Simulation summary

Task: estimate the r2SCAN result for CuNaF₂ in No. 166.
Answer: in-plane (ab) hole effective mass 2.5 m₀